* O5RuSr2 (Pnma), (001) surface plane, top layer Sr, then O: DFT (r2SCAN) tensile surface stress averaged over directions 0.1 N/m
* Nb4Pt3Rh (C2/m), (20-1) surface plane, top layer a half-occupied layer of Pt, then Nb, Pt, Nb and Rh: DFT (r2SCAN) tensile surface stress averaged over directions 0.8 N/m
* Ag2SiTe3 (P21/c), (001) surface, ending in Ag over Te: r²SCAN+rVV10 tensile surface stress averaged over directions 0.0 N/m
* cementite-type CCr3, (010) surface plane, top layer Cr, then CrC: DFT (r2SCAN) tensile surface stress averaged over directions -0.1 N/m